First-principles data

Compound, System, Functional, Remark, Result
non-crystalline In–Ga–Zn oxide with [In]:[Ga]:[Zn] = 4:2:3, "O atom (bonded to 1 In, 1 Ga and 1 Zn; 2.21 Å from the defect) at an O vacancy (charge 0; the missing O was bonded to 2 In and 2 Ga; nearest metals Ga at 1.5 Å, Ga at 1.9 Å, In at 2.4 Å, In at 2.5 Å and Zn at 3.5 Å)", HSE06 on r2SCAN geometries, such values missed their lab check; a learned potential made the glass; it may ionize in a larger cell, nuclear quadrupole coupling constant C_Q of ¹⁷O 5.90 MHz
"Hf0.5Zr0.5O2:Lu (Pca2₁, 6.25% cation-site substitution, 1.56% of O sites vacant for charge balance)", "(111) film, in-plane biaxial strain -2%, a single quasi-random Hf15Zr15Lu2O63 configuration", r2SCAN+rVV10, -, "effective coordination number of O 3.4; d_mean(O), bond length 2.125 Å"
InGaZnO4 (amorphous), "O atom (bonded to 2 In, 1 Ga and 1 Zn; 3.16 Å from the defect) (the lower in coupling of 2 such) at an O vacancy holding one H (charge -1; as H on metal; the missing O was bonded to 1 Ga and 3 Zn; nearest metals Zn at 1.8 Å, Zn at 1.9 Å, Zn at 2.0 Å, Ga at 3.0 Å and In at 3.3 Å)", LAK on r2SCAN geometries, "such values missed their lab check; a learned potential made the glass; it may ionize in a larger cell; metals trap two of the electrons, and in HSE06 such forms are almost never as stable as charge +1", nuclear quadrupole coupling constant C_Q of ¹⁷O -2.78 MHz
"unsupported ultrathin film of alpha-phase Al2O3 (corundum, R-3c) consisting of 8 cation layers parallel to (11-20)", "pristine surface, indexed using lattice parameters 4.8, 4.8 and 13.0 Å", one-shot HSE06 on r2SCAN+rVV10 orbitals and geometries, not checked against measurements, "surface formation energy (mean of both faces) 2.1 J/m2; energy relative to the bulk α (corundum, R-3c) phase 294.7 meV per cation"